Computed values

compound	space group	system	method	remark	result	experiment
tetragonal ZrWIr6	P4/mmm	at the lattice parameters of TaWIr6	HSE06	-	mean density of states in a window of roughly ±0.2 eV centred on EF 0.224 states/eV per atom	-
tetragonal Ti2ZnSn	I4/mmm	-	HSE12	-	mean density of states in a window of roughly ±0.2 eV centred on EF 0.438 states/eV per atom; average electron speed at the Fermi level 5.744 10⁵ m/s	-
InCdVBr6	P312	-	r2SCAN	-	mean density of states in a window of roughly ±0.2 eV centred on EF 0.458 states/eV per atom; degree of spin polarisation around EF 58.49 %; max. atomic spin moment ms 2.359 Bohr magnetons	-
hexagonal Ti2RhPtAl2	P-6m2	-	PBEsol	-	mean density of states in a window of roughly ±0.2 eV centred on EF 0.564 states/eV per atom; shear modulus (VRH average) 47.69 GPa; modulus of elasticity (Hill average) 131.0 GPa; single-crystal elastic constant C11 302.1 GPa; single-crystal elastic constant C12 145.2 GPa; single-crystal elastic constant C13 103.7 GPa	-
trigonal Li2HfP2	P-3m1	-	LDA	-	mean density of states in a window of roughly ±0.2 eV centred on EF 0.099 states/eV per atom	-
monoclinic Al4AsSbBi2	P2/m	-	LDA	doubtful	mean density of states in a window of roughly ±0.2 eV centred on EF 0.479 states/eV per atom	-
fluorite-type cobalt disilicide	Fm-3m	ε_biax = +2% in the (110) plane	r2SCAN+rVV10	-	mean density of states in a window of roughly ±0.2 eV centred on EF 0.335 states/eV per atom; average electron speed at the Fermi level 7.551 10⁵ m/s; polarization-averaged intraband plasma energy 6.449 eV; direction-averaged ρλ 9.458 10⁻¹⁶ Ω m²; E_strained − E_unstrained 9.787 meV/atom; average in-plane stress (tensile positive) 5.766 GPa	unstrained CoSi2 (Fm-3m): plasma energy 5.8 eV (optical)
tetragonal RuRhGa2	P4/mmm	at the lattice parameters of RuRhAl2	BEEF-vdW	-	mean density of states in a window of roughly ±0.2 eV centred on EF 0.357 states/eV per atom; average electron speed at the Fermi level 6.038 10⁵ m/s	-
TiIr2Au	P4/mmm	on the lattice of TiIr2Cu	HSE12	-	mean density of states in a window of roughly ±0.2 eV centred on EF 0.421 states/eV per atom; average electron speed at the Fermi level 5.471 10⁵ m/s	-
tetragonal LaOsSi3	I4mm	-3% biaxial strain parallel to (001), zero out-of-plane strain	PBEsol	-	mean density of states in a window of roughly ±0.2 eV centred on EF 0.363 states/eV per atom; E_strained − E_unstrained 30.73 meV/atom; average in-plane stress (tensile positive) -9.850 GPa	-
tetragonal Pd5SnAs	P4/mmm	-	rVV10	-	mean density of states in a window of roughly ±0.2 eV centred on EF 0.504 states/eV per atom	-
orthorhombic YErC4	Cmmm	at the lattice parameters of LaYC4	HSE06	-	mean density of states in a window of roughly ±0.2 eV centred on EF 0.253 states/eV per atom; degree of spin polarisation around EF -4.18 %; max. atomic spin moment ms 2.992 Bohr magnetons	-